| Crystal | System | Method | Remark | Result |
|---|---|---|---|---|
| low-density amorphous InGaZnO4 (4.75 g/cm³) | Ga atom (neighbours O at 1.83, 1.86, 1.86 and 1.93 Å; nearest metal In at 2.99 Å), defect-free, quenched sample 3 | r²SCAN | not checked against measurements; a learned potential made the glass | initial-state Ga 1s core-level binding energy shift relative to the Ga average in the defect-free film -0.01 eV |
| GaN | point defect Na(Ga), net spin 2 μB at charge 0 and 1 μB at charge -1 | DD-r2SCAN | such values missed their lab check | vertical optical emission energy, conduction band to defect, charge 0 before capture 1.92 eV; vertical photoionization energy for electron emission from charge state -1 3.08 eV; E_em^vert (h⁺ capture, initial q = -1) 0.61 eV; vertical absorption energy for exciting a valence band electron to the defect at charge 0 1.77 eV |
| 4H-SiC(0001), with one H on each top Si atom, after replacing 1.0 H per nm² by F | 0.98 nm² cell | r2SCAN+rVV10 | on the hexagonally stacked one of this polytype's two terraces | total number of ruptured back bonds in the cell 0.0 |
| the gas-phase ion-pair formation e⁻ + IrS2 → IrS⁺ + S⁻ + e⁻ | - | ωB97M-V//ωB97X-D3(BJ) | not checked against measurements; unsure, as CCSD(T) disagrees; spin-contaminated | thermochemical threshold at 0 K 10.48 eV |
| rock-salt AlN co-doped with 4.17 at.% Li and 4.17 at.% V (cation basis) | stress-free, one quasi-random Al44Li2V2N48 cell | LDA | not checked against measurements | cell parameter a 4.020 angstrom |
| Ta(NH)Cl4* → TaCl4* + NH* on TaN(10-11) (ε phase, N-term.) | - | optB88-vdW//rev-vdW-DF2 | this method puts whole depositions too far uphill; a bond is so stretched that an adsorbate may be little more than its pieces | ΔE_rxn (species adsorbed separately) -0.59 eV |
| In-Zn-O in the amorphous phase (In:Zn at. ratio 1:3) | O atom (of a hydroxyl; neighbours Zn at 2.16 Å (which has 4 O), In at 2.25 Å (5 O), Zn at 2.26 Å (5 O); H at 0.974 Å; 0.97 Å from the defect) at interstitial H (charge +1; as a hydroxyl; nearest metals Zn at 2.2 Å, Zn at 2.3 Å, In at 2.7 Å, In at 2.8 Å and Zn at 2.9 Å), 1 eV broadening, energy scale calibrated to ZnO's measured peak | r2SCAN with a full core hole | not checked against measurements; a learned potential made the glass | σ_abs at the only O K-edge peak 1.52 Mb |
| [Fe(H2O)6]^3+ + C2H3N3 <=> [Fe(C2H3N3)(H2O)5]^3+ + H2O (aqueous) | ligand, in any protonation state: 1,2,3-triazole | PBE0-D3(BJ)/SMD//B3LYP-D4 with 12 explicit outer waters | the same calculation in ωB97M-V/SMD missed its lab check; the method's mean absolute error on like measurements is 2.2 log units | log₁₀ K_bind (25 °C) -1.2 |
| Ti_6 cluster on the clean α-Al2O3(0001) surface | unreacted with the surface | rev-vdW-DF2 | the same calculation in r2SCAN+rVV10 missed its lab check; the flat form isn't level | energy of the heaped or upright form less the flat-lying form -0.04 eV |
| amorphous SiO2 with 4.1 OH/nm² | reaction O-H* + HfCp2Me2 → O-Hf(C5H5)2Me* + CH4 (HfCp2Me2 = bis(cyclopentadienyl)dimethylhafnium) at a full inhibitor layer of (dimethylamino)trimethylsilane (bound by SiMe3(NMe2) + H* → SiC3H9* + C2H7N; 2.8 per nm²), 1.45 nm² cell, gas at 10 Pa | transition-state theory on HSE06-D3(BJ)//r2SCAN+rVV10 | not checked against measurements; an upper limit; from a constrained structure, not a true saddle; one patch of a glass that a learned potential made; the final products' energy is unknown; the slab has a lower form; the true top may be higher; with estimated vibrations | log₁₀ of the net reaction rate per surface site (s⁻¹) at 150 °C, side reactions ignored -26.1; log₁₀ of the net reaction rate per surface site (s⁻¹) at 250 °C, side reactions ignored -21.5; log₁₀ of the net reaction rate per surface site (s⁻¹) at 350 °C, side reactions ignored -18.3 |
| amorphous In-Ga oxide (In:Ga = 1:2) | O atom (bonded to 2 In and 2 Ga; 2.61 Å from the defect) at an O vacancy (charge 0; the missing O was bonded to 1 In and 3 Ga; nearest metals In at 1.8 Å, Ga at 1.9 Å, Ga at 2.3 Å, Ga at 2.3 Å and Ga at 3.2 Å) | r²SCAN | not checked against measurements; a learned potential made the glass; with the core hole its sign may differ | initial-state O 1s core-level binding energy shift relative to the O average in the defect-free film 0.55 eV; initial-state contribution to the O 1s binding energy shift, referenced to the same atom with no defect present 0.29 eV |
| gas-phase reaction Ge(OH)4 → Ge(OH)3 + OH | - | a collision-limit estimate on r2SCAN-D4//PBE0-D3(BJ) | not checked against measurements | log10 of the upper-bound first-order rate constant (s⁻¹) in the high-pressure limit at 200 °C -27.3; log10 of the upper-bound first-order rate constant (s⁻¹) in the high-pressure limit at 300 °C -19.3; log10 of the upper-bound first-order rate constant (s⁻¹) in the high-pressure limit at 400 °C -13.7 |